crystal; space group; system; functional; result
1T-tantalum diselenide; -; -; HSE06+D3(BJ); lowest optical phonon at the zone centre (negative if imaginary) 165.4 cm⁻¹
double perovskite Ba2MgTeO6; -; -; LDA; lowest optical phonon at the zone centre (negative if imaginary) 131.5 cm⁻¹
zinc sulfide; P3m1, No. 156; -1.5% biaxial strain in the (10-10) plane; r2SCAN; lowest optical phonon at the zone centre (negative if imaginary) 32.91 cm⁻¹
Rb-Mg-Bi compound RbMgBi; P4/nmm, No. 129; -2.25% biaxial strain in the (110) plane, other dimensions held; HSE06; lowest optical phonon at the zone centre (negative if imaginary) 53.19 cm⁻¹
palladium silicide (Pd3Si2); R-3m, No. 166; +1.2% biaxial strain in the (0001) plane; PBEsol; lowest optical phonon at the zone centre (negative if imaginary) 63.67 cm⁻¹
ZnN2F2; C2/m; -; HSE06+D3(BJ); lowest optical phonon at the zone centre (negative if imaginary) 47.70 cm⁻¹
vanadium gold tin carbide (V4AuSnC2); P-6m2, No. 187; -; PBEsol; "lowest optical phonon at the zone centre (negative if imaginary) 68.95 cm⁻¹; resistivity from phonons at 300 K (in the basal plane) 30.58 μΩ cm; resistivity from phonons at 300 K (along c) 126.2 μΩ cm; electron-phonon coupling constant λ 0.523; electrons' mean free path at 300 K 3.780 nm"
wurtzite-stannite Cu2CdSiS4; -; at 7.5 GPa; r2SCAN; "lowest optical phonon at the zone centre (negative if imaginary) 41.77 cm⁻¹; mean electronic relative permittivity 6.835; long-wavelength refractive index (mean over directions) 2.614"
silver zinc phosphate; I-4, No. 82; +1.6% biaxial strain in the (001) plane; r2SCAN; "lowest optical phonon at the zone centre (negative if imaginary) 74.07 cm⁻¹; mean electronic relative permittivity 2.908; long-wavelength refractive index (mean over directions) 1.705; birefringence (extraordinary less ordinary index) -0.022"
Ba-Pd compound BaPd; P63/mmc, No. 194; -; HSE03; lowest optical phonon at the zone centre (negative if imaginary) 55.88 cm⁻¹
InAl3N4; P3m1; -; PBEsol; "lowest optical phonon at the zone centre (negative if imaginary) 93.95 cm⁻¹; mean lattice thermal conductivity at 300 K 89.21 W/(m K); lattice thermal conductivity across the c axis at 300 K 114.3 W/(m K); lattice thermal conductivity along the c axis at 300 K 38.94 W/(m K); mean lattice thermal conductivity at 300 K with a single isotope of each element 89.70 W/(m K)"
potassium magnesium tin telluride (K2MgSnTe4); I-42m, No. 121; -; r2SCAN; lowest optical phonon at the zone centre (negative if imaginary) 56.73 cm⁻¹